Simulation summary

Q: What does GFN1-xTB (tight binding) give for monoclinic SnSi3 (space group Cm) (remark: without LO-TO splitting)?
A: The maximum zone-center phonon frequency (no LO-TO splitting) is 477 cm⁻¹.